DFT results

Within PBEsol, MgO (F-43m) (on the lattice of ZnO) is found to have a calculated band gap of 3.55 eV. In the lab, unstrained MgO (rock-salt, Fm-3m) shows a band gap of 8.0 eV (approximate value).
Within HSE06@PBE, Bi$_{2}$Pb$_{2}$Se$_{5}$ (#164) (-2% isotropic strain within the (0001) plane) is found to have a calculated band gap of 0.83 eV.